Computed values

crystal & space group & functional & result & experiment \\
\hline
perovskite KNiF3 & Pm-3m & r2SCAN+U & calculated minimum direct band gap 5.11 eV & band gap = 6.2 eV (cubic perovskite, approximate value) \\
TlBa$_2$Nb$_3$O$_{10}$ & P4/mmm & DFT (r2SCAN) & net magnetic moment μ 0.00 μ_B/atom & - \\